Computed values

rutile TiO2, (100) film strained 50% of the way to the lattice of SnO2, space group Pnn2 by DFT (PBEsol) (remark: not checked against measurements) → strain energy E_strain relative to the zero-stress cell 72.9 meV per formula unit, mean biaxial stress (negative if compressive) 8.7 GPa, in-plane misfit strain from the basal lattice constant (tensile positive) 1.91 %, film in-plane strain set through cell parameter c (positive in tension) 4.63 %
Cu adatom on suspended graphene with a double vacancy in which 4 of the edge carbons are substituted by O by HSE06+rVV10 on r2SCAN+rVV10 geometries (remark: not checked against measurements) → through-plane migration barrier across the sheet from the landing site 0.51 eV
the second transition state in the aqueous cleavage of the Ge-Sn bond of GeH3-SnH3 (a cluster model of GeSn) by OH⁻, 3 further explicit waters, etchant at 1 mol/L, direct path with no adduct; at this point: H transfer by B3LYP-D4/C-PCM → d(Ge–Sn) for the bond to the leaving group 4.375 Å, magnitude of the imaginary frequency ν‡ 910 cm^-1
a bilayer of GaSe-type In2SSe (S-In-In-Se from the bottom) on InSe sliding from AbbA BccB to AbbA CaaC stacking, sites lettered from the bottom, anions in capitals, strained to a common lattice by r2SCAN+rVV10 (remark: not checked against measurements) → interlayer binding energy (in AbbA BccB stacking) 14.94 meV/Å², sliding barrier (out of AbbA BccB stacking) 20.34 meV per unit cell, sliding barrier per area (out of AbbA BccB stacking) 1.493 meV/Å², sliding barrier (out of AbbA CaaC stacking) 19.97 meV per unit cell, peak interlayer shear stress (out of AbbA BccB stacking) 330 MPa
carbon-depositing step CH3C* → CH3* + C* on the (111) face of molybdenum by r2SCAN+rVV10//rev-vdW-DF2 (remark: the same calculation in rev-vdW-DF2 missed its lab check) → Ea from the adsorbed reactant 1.10 eV
L21 AgAuZn2 by r2SCAN meta-GGA (remark: not checked against measurements) → Drude plasma frequency squared, (ħω_p,D)² 86.4 eV²
H-terminated Si(001)-(2×1), reaction Si2H6(g) + H* → Si2H5* + H2(g) (exchange with a surface group; the molecule's Si atom gives one of its own H atoms to the leaving group, and takes the surface's) at a surface Ge atom next to Ge, 2.36 nm² cell by HSE06-D3(BJ)//r2SCAN+rVV10 (remark: not checked against measurements) → E_ads before reaction (negative = bound) -0.53 eV, energy of reaction between isolated reactants and isolated products -0.62 eV, E(adsorbed products) − E(separated reactants), before desorption -0.69 eV, product desorption energy 0.07 eV
a-SiO2 with OH coverage of 4.1 nm⁻², surface O atom (bonded to Si, and to C of the adsorbate; 2.3 Å below the adsorbate-free surface's top heavy atom) beside reacted C2H2 (inserted into a surface Si-O bond), coverage 0.69 per nm² by HSE06 ΔSCF on r2SCAN+rVV10 geometries (remark: its lab check passed, but had no case like this; one small patch, and a learned potential made the glass; the surface is metastable, as it has a lower form; other products may be lower) → O 1s XPS binding energy referred to the vacuum level of the surface before adsorption and calibrated to a single measured peak 538.68 eV, O 1s binding energy shift relative to the substrate peak 0.51 eV
bare W(110) surface, reaction Hf(OtBu)4 → Hf(OtBu)3* + OtBu* (Hf(OtBu)4 = tetrakis(tert-butoxo)hafnium) at a full inhibitor layer of (dimethylamino)trimethylsilane (bound by SiMe3(NMe2) → SiC5H14N* + ½ H2; 2.0 per nm²), 1.48 nm² cell, gas at 10 Pa by transition-state theory on r2SCAN+rVV10 (remark: not checked against measurements; from a constrained structure, not a true saddle; the inhibitors move aside, over an unknown barrier; with estimated vibrations) → log10 of the attempt frequency for reaction from the adsorbed state in s⁻¹ at 250 °C 9.8, log10 of the forward rate constant from the adsorbed state (s⁻¹) at 250 °C -25.7
bare Ru(0001) surface, reaction Ru(EtCp)2 → C14H17Ru* + H* (by C-H scission; Ru(EtCp)2 = bis(ethylcyclopentadienyl)ruthenium) at a full inhibitor layer of HCOOH (bound by HCOOH → CHO2* + ½ H2; 7.6 per nm²), less one molecule per cell,, 1.57 nm² cell by r2SCAN+rVV10 (remark: not checked against measurements) → reaction energy with the products still adsorbed, referenced to the separated reactants 0.45 eV
gas-phase dissociation La(tBu)Cl2 → La(tBu)Cl + Cl by ωB97M-V//ωB97X-D3(BJ) (remark: not checked against measurements) → bond dissociation energy (BDE) at 0 K 5.47 eV
amorphous In-Ga-Zn oxide (In:Ga:Zn = 2:1:3), O atom (bonded to 1 Ga and 2 Zn at 1.90 to 1.92 Å), defect-free, quenched sample 2 by r2SCAN with semicore states (remark: such values missed their lab check; a learned potential made the glass) → ¹⁷O QCC (C_Q) 4.65 MHz
2H-MoTe2 (P63/mmc) with Nb on 3.12% of the Mo sites (4.1×10²⁰ cm⁻³), bulk layered crystal, periodic array of neutral dopants, at the undoped r2SCAN+rVV10 lattice, no spin-orbit coupling by TASK on r2SCAN+rVV10 geometries (remark: not checked against measurements) → ΔEV on doping (host-core aligned) 0.043 eV, Bloch spectral weight of the VB edge 96 %, Nb-projected weight of the valence-band edge 3.0 %, change in CBM energy due to doping, with the host atom cores as reference 0.019 eV, Bloch spectral weight of the CB edge 98 %, Nb contribution to the conduction band minimum 0.8 %
zinc-blende InP, point defect C(In) by G0W0 from r2SCAN + r2SCAN+rVV10 relaxation energies (remark: not converged with the cell's size; not checked against measurements) → charge-state transition level (+/0) referenced to the VBM 0.99 eV, charge-state transition level (0/−) referenced to the VBM 1.33 eV; vs measured: InP (F-43m): defect level above the valence band = 43 meV (for C, acceptor, photoluminescence)
4H-SiC in P63mc, Zn on Si's site, 4H polytype, charge 0, spin 1, on the hexagonal site of Si, about Cs symmetry, nucleus: C with 3 Si at 1.84 to 1.87 Å and 1 Zn at 2.08 Å, 3.36 Å from the atom with the most spin, mean of 2 alike by PBEsol on HSE06 geometries → carbon-13 contact hyperfine coupling 11.8 MHz, anisotropic ¹³C HFC A_aniso (A∥ = A_iso + 2A_aniso) 12.4 MHz, N↑ − N↓ in the atom's Voronoi cell 0.288 electrons
amorphous InGaZnO4 quenched at 3 K/ps, Ga atom (neighbours O at 1.79, 1.85, 1.89 and 1.92 Å; nearest metal Zn at 2.82 Å; 4.07 Å from the defect) at an O vacancy holding one H (charge 0; as H on metal; the missing O was bonded to 1 In, 1 Ga and 1 Zn; nearest metals Zn at 1.7 Å, In at 2.0 Å, Ga at 2.4 Å, Ga at 3.4 Å and Ga at 3.6 Å) by r2SCAN meta-GGA (remark: a learned potential made the glass; this form is never the stable one in HSE06) → s-projected atomic spin population (PAW sphere) 0.002 electrons, p spin population ρp inside the atom's PAW sphere 0.002 electrons, local d spin magnetization in the PAW sphere 0.001 electrons
TS2 structure on the Y–O cleavage pathway of Y(OH)2(H2O)-OY(OH)2(H2O) (a molecular model of Y2O3) reacting with HCl in water, 3 further explicit waters, etchant at 1 mol/L, its parts already together, a path on which the metal first binds the new group; at this point: Y-O breaks by ωB97M-V/SMD//B3LYP-D4 → Wiberg bond index of the Y–O bond to the leaving group 0.09, IAO charge on the central Y atom 1.35 e, IAO atomic charge on the departing O atom -0.87 e
amorphous oxide with a metal composition of In:Ga:Zn = 4:2:3, O atom (bonded to 3 In; 3.14 Å from the defect) at an O vacancy holding two H (charge 0; as two H on metals; the missing O was bonded to 3 In; nearest metals In at 2.0 Å, In at 2.2 Å, In at 2.3 Å, Ga at 3.0 Å and Zn at 3.1 Å) by LAK on r2SCAN geometries (remark: such values missed their lab check; a learned potential made the glass) → ¹⁷O QCC (C_Q) 5.60 MHz
free pair of neutral rubidium and xenon atoms, lowest electronic state found, head-on collision, by centre-of-mass energy by scalar-relativistic CCSD(T) (remark: not checked against measurements) → turning-point distance for a collision energy of 1 eV 2.836 Å, turning-point distance for a collision energy of 3 eV 2.480 Å, turning-point distance for a collision energy of 10 eV 2.077 Å, turning-point distance for a collision energy of 30 eV 1.696 Å, turning-point distance for a collision energy of 100 eV 1.292 Å, turning-point distance for a collision energy of 300 eV 0.973 Å
amorphous TiO2 with 4.1 OH per nm², reaction [C5H7O2]* + Ru(tmm)(CO)3 → [C5H7O2]Ru(tmm)(CO)2* + CO (Ru(tmm)(CO)3 = tricarbonyl(trimethylenemethane)ruthenium) at a full inhibitor layer of acetylacetone (enol) (bound by Hacac + OH* → C5H7O2* + H2O; 2.0 per nm²), 1.46 nm² cell, gas at 10 Pa by transition-state theory on r2SCAN+rVV10 (remark: not checked against measurements; one patch of a glass that a learned potential made; with estimated vibrations) → log10 of net reaction events per site per second at 150 °C, disregarding competing reactions -14.1, log10 of net reaction events per site per second at 250 °C, disregarding competing reactions -11.6, log10 of net reaction events per site per second at 350 °C, disregarding competing reactions -9.9
gas-phase dissociation GaF3(NCMe)⁺ → GaF3 + MeCN⁺, NCMe: acetonitrile by ωB97M-V//ωB97X-D3(BJ) (remark: not checked against measurements) → dissociation energy at 0 K 1.27 eV
zinc-blende AlP in F-43m, cubic, point defect B(Al), neutral, 1e20 defects/cm³ by r2SCAN + T-matrix and Boltzmann transport (remark: this method missed its lab check) → lattice thermal conductivity at 300 K with a boundary scattering length of 20 nm 11.6 W m⁻¹ K⁻¹, lattice thermal conductivity at 300 K with a boundary scattering length of 100 nm 25.0 W m⁻¹ K⁻¹, lattice thermal conductivity at 300 K with a boundary scattering length of 1000 nm 47.3 W m⁻¹ K⁻¹
PF3* dissociation to PF2* + F* at the (0001) surface of cobalt by RPBE//rev-vdW-DF2 → Ea from the adsorbed reactant 1.20 eV, transition-state energy referenced to the vapour-phase reactant 0.35 eV
dissociation of adsorbed CH3CH(CH3)NC(CH2)NCH(CH3)CH3 into adsorbed CH3CH(CH3)NC(CH2)NC(CH3)CH3 and H on the Ni/Si-terminated NiSi(111) surface by rev-vdW-DF2 (remark: this method missed its lab check; the barrier may be too low, as DFT didn't follow the whole path) → Ea from the adsorbed reactant 1.19 eV
amorphous GeS2, reaction Ge-S + HF → Ge-F + H-S of one molecule with one Ge-S bond, at one 2.25 Å bond picked for a low transition state, with the attacked Ge bonded to 4 S, and the leaving S to 2 Ge at an angle of 104° to the bond by transition-state theory on r2SCAN+rVV10 (remark: not checked against measurements; a learned potential made the glass; other bonds change too; may be several orders of magnitude too high; the highest of 2 saddles; rough, as the saddle's unstable mode wasn't resolved; includes a lasting rearrangement of the glass; a higher saddle may lie on the way; no tunnelling or back reaction) → log₁₀ k_eff (effective rate per bond in s⁻¹, equilibrium with 1 bar gas, 25 °C) 5.6
CHCHNH2 adsorbed on Si-terminated NiSi2(111) by rev-vdW-DF2 → nearest-neighbour C_ads–Si_surf distance 1.84 Å, intramolecular C–H bond length of the adsorbed species 1.09 Å, length of the C–C bond in the adsorbed state 1.36 Å, intramolecular C–N bond length of the adsorbed species 1.36 Å, d_max(N-H) within the adsorbate 1.02 Å
gas-phase dissociation WCl5(OEt)⁻ → WCl4(OEt)⁻ + Cl by ωB97M-V//ωB97X-D3(BJ) (remark: not checked against measurements; far from the other functionals) → dissociation energy at 0 K 3.10 eV
gaseous Mo(CO)4(NMe3)⁺, rearranged, cation of: tetracarbonyl(trimethylamine)molybdenum by ωB97M-V//ωB97X-D3(BJ) → 2S+1 (ground state) 2
planar-constrained hexagonal h-Al0.67Sc0.33N with 2.08% of the cations replaced by Mg and 2.08% by Hf, stress-free, one quasi-random Al30Sc16HfMgN48 cell by r2SCAN+rVV10 (remark: not checked against measurements) → a 3.443 Å, unit-cell dimension along the c axis 4.301 Å
the reaction SiI3OH* → SiI2OH* + I* on Si-terminated tetragonal MoSi2(112) by r2SCAN+rVV10//rev-vdW-DF2 (remark: the same calculation in rev-vdW-DF2 missed its lab check) → Ea from the adsorbed reactant 0.48 eV, transition-state energy referenced to the vapour-phase reactant -0.41 eV
a-In-Ga-O (cation ratio In:Ga = 3:1), In atom (bonded to 6 O; 3.73 Å from the defect) at an O vacancy holding one H (charge +1; as H on metal; the missing O was bonded to 3 In; nearest metals In at 2.0 Å, In at 2.1 Å, In at 2.2 Å, In at 3.7 Å and In at 3.7 Å) by r2SCAN meta-GGA (remark: not checked against measurements; a learned potential made the glass; without the cell's charged background, about 0.2 eV higher per unit of positive charge; with the core hole its sign may differ) → In 1s XPS binding energy shift (initial-state approximation) referenced to the mean of all In sites in the defect-free film 0.10 eV, In 1s binding energy shift without final-state effects, relative to the same atom in the absence of the defect 0.09 eV
Pca2₁ ZrO2 with an uncompensated oxygen-vacancy concentration of 3.12% of the O sublattice, (001) film at +2% biaxial strain, Zr32O62 cell by r2SCAN+rVV10 → crystal density 5.849 g/cm³, effective polar vibrational mode frequency 292 cm^-1